Calculated properties

| crystal | space group | case | theory | remark | result |
|---|---|---|---|---|---|
| α-quartz SiO2(0001) with 9.7 geminal silanols per nm² | - | band of the antisymmetric C-H stretch of CH3 bonded to Si (6 modes per cell) at the reacting site after the step O-H* + SiMe3(NMe2) → O-SiMe3* + HNMe2, 1.4 nm² cell | r2SCAN+rVV10 | such values missed their lab check in r2SCAN+rVV10; the product may have lower forms | intensity-weighted band centre (harmonic) 3096 cm-1; Morse estimate of the anharmonic vibrational wave number 2969 cm-1; harmonic wavenumber with deuterium substituted for hydrogen 2289 cm-1 |
| copper dialuminide | I4/mcm | randomly distributed Ru_Cu substitutional defects, c = 11.9/100 per lattice site, or 36% relative to Cu sites only | PBEsol | - | typical d<sub>NN</sub>(Ru–Ru) 3.74 Å; typical interatomic distance from ruthenium to the closest copper atom 2.53 Å; typical interatomic distance from ruthenium to the closest aluminum atom 2.50 Å; typical d<sub>NN</sub>(Cu–Cu) 2.39 Å; typical interatomic distance from copper to the closest aluminum atom 2.52 Å; typical d<sub>NN</sub>(Al–Al) 2.79 Å |
| gaseous Pt(CH3CH2O)F5 | - | - | ωB97M-V//ωB97X-D3(BJ) | the singlet is spin-contaminated, so the true gap may be twice this; strong spin-orbit coupling is left out | singlet–triplet splitting E(S) − E(T) 2.5 kJ mol⁻¹ |
| hexagonal lanthanum oxide | - | substitutional Ge impurity at the La site, total magnetic moment 0 μB for q = -1 and 1 μB for q = -2 | r2SCAN | one charge is never the lowest (negative U); this method missed its lab check | (−1/−2) charge transition level above the VBM 4.08 eV; (−1/−2) charge transition level below the CBM 0.15 eV |
| GaN(10-10), with one NH2 on each top Ga and one H on each top N | - | etch step *Ga + *NH2 + HF(g) → *Ga-F + NH3(g) (HF turning NH2 into NH3; once the site has reacted with 1 HF), 0.99 nm² cell | HSE06-D3(BJ)//r2SCAN+rVV10 | - | calculated HOMO–LUMO gap of the thin slab before the step, including surface states 3.59 eV; vacuum-referenced highest occupied eigenvalue of the slab prior to the step -6.04 eV; lowest unoccupied level of the slab relative to the vacuum level before reaction -2.45 eV; calculated electronic gap of the thin product slab (surface states included, no gas-phase products present) 3.56 eV; slab HOMO energy vs. vacuum after reaction, with any gas-phase product removed -6.28 eV; lowest unoccupied orbital energy ε<sub>LUMO</sub> of the slab relative to E<sub>vac</sub> (post-step, any volatile product removed) -2.72 eV |
| monoclinic zirconia | - | La-La pair (La<sub>Zr</sub>–La<sub>Zr</sub>), charge -1, spin 1/2, about C1 symmetry, nucleus: Zr with 7 O at 2.07 to 2.20 Å, 2.18 Å from the atom with the most spin | PBEsol on HSE06 geometries | this charge is never the stable one; the isotropic part is numerically unsure by about 3 MHz; the isotropic part lacks core polarization | ⁹¹Zr Fermi contact term A<sub>iso</sub> 9.17 MHz |
| (111) surface of silicon with every outermost atom terminated by a single hydrogen atom | - | etch step I2(g) → I (on a further Si) + I (on a further Si), with the surface's Si-Si parted, and Si-H formed (the first reaction of I2 near the Si-Si back bond of (*Si)3SiI), 1.15 nm² supercell | r2SCAN+rVV10 | its k-points omit Γ, so the gap may be too wide | calculated HOMO–LUMO gap of the thin slab before the step, including surface states 1.43 eV; calculated energy gap E<sub>g</sub> of the thin slab with its surface states after reaction, before product desorption 1.15 eV |
| uncovered (111) face of iridium | - | C atom (in C8H20N2Si; bonded to 3 H and C; one of 4 alike) of reacted SiH2(NEt2)2 (split into C8H20N2Si (on Ir) and 2 × H (on Ir)), coverage = 0.63/nm2 | r2SCAN+rVV10 | other products may be lower | length of the C–H bond 1.09 Å; C–C bond length 1.52 Å; perpendicular height above the outermost heavy atom of the adsorbate-free substrate 4.4 Å |
| alpha-alumina | R-3c | N-Si pair (N<sub>O</sub>–Si<sub>Al</sub>), charge +1, spin 1/2, about C1 symmetry, nucleus: Al with 5 O at 1.82 to 1.99 Å and 1 N at 2.16 Å, 2.16 Å from the atom with the most spin | DD-PBE0 on HSE06 geometries | - | aluminum-27 nuclear quadrupole coupling eQV_zz/h 4.04 MHz; atomic spin population (Voronoi partitioning) 0.015 electrons |
| hydroxylated rutile SnO2(110), with 4.7 terminal OH and 4.7 bridging OH per nm² | - | surface O atom (bonded to 2 Sn, and to In of the adsorbate; 0.7 Å below the adsorbate-free surface's top heavy atom; one of 2 alike) beside the adsorbed product of the step O-H* + O-InMe2* → (O)2InMe* + CH4 (earlier: InMe3 binds at O-H and loses Me as CH4), coverage 0.78 per nm² | HSE06 ΔSCF on r2SCAN+rVV10 geometries | its lab check passed, but had no case like this; the product may have lower forms | O 1s core-level binding energy (CLBE, from the surface's pre-adsorption vacuum level, aligned to one measured peak) 535.45 eV; ΔBE(O 1s) vs. the substrate peak -0.58 eV |
| elementary step SiHCl<sub>3</sub>* → SiCl<sub>3</sub>* + H* on the Co/Si-terminated CoSi(100) surface precovered by 0.6 iPr-dad nm⁻² | - | 1.56 nm² cell, iPr-dad: 1,4-diisopropyl-1,4-diazabutadiene | harmonic transition-state theory on rev-vdW-DF2 | this method missed its lab check on clean surfaces' barriers; may be too fast, as any rise to the separated fragments isn't counted | log10 of the rate constant of the forward reaction in s⁻¹ at 200 °C 10.9; log10 of the rate constant of the forward reaction in s⁻¹ at 300 °C 11.3; log10 of the rate constant of the forward reaction in s⁻¹ at 400 °C 11.6; log10 γ (reaction probability per gas-phase collision with the surface, no blocking by the layer, 300 °C) 0.0 |
| bare beta-Ga<sub>2</sub>O<sub>3</sub>(010) | - | reaction Ga* + Hdmae(g) → Ga(dmae)* + H* (on O) (dmae = 2-dimethylaminoethoxide) at a top Ga atom (originally bonded to 3 O), surface unit cell of 1.37 nm² | rev-vdW-DF2//r2SCAN+rVV10 | not checked against measurements; the surface is metastable, as it has a lower form | energy change on ligand uptake -3.73 eV |
| CHOH adsorbed on Ru(0001) precovered with 11.8 F per nm² | - | 1.02 nm² cell | r2SCAN+rVV10//rev-vdW-DF2 | the same calculation in rev-vdW-DF2 missed its lab check on clean surfaces | formation energy (gas-phase references: CH<sub>4</sub>, H<sub>2</sub>O, H<sub>2</sub>) 1.31 eV |
| hydroxylated monoclinic HfO2(-111), with 2.3 terminal OH and 2.3 bridging OH per nm² | - | surface Hf atom (bonded to 6 O, and to Cl of the adsorbate; 1.6 Å below the adsorbate-free surface's top heavy atom) beside intact adsorbed HfCp2Cl2, coverage 0.76 per nm² | r2SCAN on r2SCAN+rVV10 geometries | - | Bader atomic charge q(Hf) in the electronic ground state 2.65 e; Bader charge on Hf in the core-hole state, including the charge of the hole 2.78 e |
| cleavage of cyclo[CH(SiCl)CHCHCHCH]* to cyclo[CH(Si)CHCHCHCH]* + Cl* on HfSi(210), Si termination, with axis lengths b < c < a | - | - | RPBE//rev-vdW-DF2 | not checked against measurements | Δ<sub>r</sub>E for separately adsorbed species 0.05 eV |
| Ta | Im-3m | He trapped at a vacancy, vacancies in equilibrium, under 1 bar of He, if no compound forms | PBEsol on rescaled r2SCAN geometries | not checked against measurements | log10 of the equilibrium concentration of dissolved He in atoms per host atom at 100 °C -72.1; log10 of the equilibrium concentration of dissolved He in atoms per host atom at 400 °C -42.4; log10 of the equilibrium concentration of dissolved He in atoms per host atom at 800 °C -28.6 |
| amorphous Ga-Zn oxide (Ga:Zn = 1:1) | - | Zn atom (bonded to 3 O and 1 H; to 4 O without the defect; 1.81 Å from the defect) at an O vacancy holding two H (charge 0; as two H on metals; the missing O was bonded to 2 Ga and 1 Zn; nearest metals Ga at 1.8 Å, Ga at 2.1 Å, Zn at 2.1 Å, Ga at 3.5 Å and Zn at 3.7 Å) | LAK on r2SCAN geometries | such values missed their lab check; a learned potential made the glass | ⁶⁷Zn NMR quadrupolar coupling parameter C_Q 24.7 MHz |
| wurtzite ZnO | P63mc | Ag on Zn's site next to Si on Zn's site, charge +1, C1 symmetry, local vibrational mode: the 2nd highest of 5 | HSE06 at r2SCAN's lattice | its lab check passed, but had no case like this | harmonic vibrational frequency 842 cm-1 |
| the reaction SiI3OCH(CH3)2* → CH3CH(CH3)O* + SiI3* on Si-terminated C49-TiSi2(021) (axes a < c < b) | - | - | r2SCAN+rVV10//rev-vdW-DF2 | not checked against measurements; the surface itself rearranges; an adsorbate has partly split | Δ<sub>r</sub>E for separately adsorbed species -1.57 eV |
| cubic SrTiO3 | Pm-3m | interstitial Ar | HSE06 | the carriers may be the host's own; a lower state may be missing; the guest may have taken a host atom's site; this method missed its lab check | lowest stable defect charge state 0.00 e |
| co-substituted orthorhombic HfO<sub>2</sub> (space group Pbcn, No. 60) with 3.12% Al occupancy of the cation sites and 1.56% H occupancy of the anion sites | - | zero stress, one Hf<sub>31</sub>AlO<sub>63</sub>H special quasirandom structure (SQS) | LDA | not checked against measurements | ΔE relative to the polar Pca2_1 phase 117.0 meV per formula unit |
| surface reaction Rh(CH<sub>3</sub>)(PF<sub>3</sub>)<sub>2</sub>_ads → Rh(PF<sub>3</sub>)<sub>2</sub>_ads + CH<sub>3</sub>_ads over Rh(100) | - | - | rev-vdW-DF2 | this method puts whole depositions too far uphill; a bond is so stretched that an adsorbate may be little more than its pieces; a ligand is bound by another atom than usual | Δ<sub>r</sub>E for separately adsorbed species -0.08 eV |
| interstitial oxygen near the interface between amorphous La<sub>2</sub>O<sub>3</sub> and the underlying amorphous SiO<sub>2</sub> | - | 3.3 Å deep in the a-La<sub>2</sub>O<sub>3</sub> layer measured from interface 1, with bonds to 3 La and 1 O when charged 0, and to 4 La when charged -2 | HSE06 | one site in one model; a metastable level; the defect moves or rebonds away from this site; not converged with the cell's size; this method missed its lab check; includes rebonding | vertical CTL (-1 → -2) referenced to the VBM of a-La<sub>2</sub>O<sub>3</sub> 2.94 eV; Franck-Condon relaxation energy in charge state -2 after the vertical transition from -1 1.74 eV; vertical CTL (-2 → -1) referenced to the VBM of a-La<sub>2</sub>O<sub>3</sub> -0.08 eV; Franck-Condon relaxation energy in charge state -1 after the vertical transition from -2 1.28 eV; ΔQ between the relaxed geometries of charge states -1 and -2 7.0 amu^½ Å |
| amorphous ZrO2 between TiN(001) electrodes with 5.2 more O per nm² | - | O atom (bonded to 3 Zr at 2.00 to 2.25 Å; 1.9 Å from the defect's centre; 5.3 Å into the amorphous ZrO2 from the electrode's outer plane) at an O vacancy (4.1 Å into the amorphous ZrO2 from the electrode's outer plane) in a stack | LAK ΔSCF on r2SCAN geometries | atoms' shifts narrowly missed their lab check; one small model of the interface; includes a wider rearrangement of the stack; atoms move off their sites; a lower structure may be missing | O 1s BE shift vs. the same atom without the defect 0.41 eV |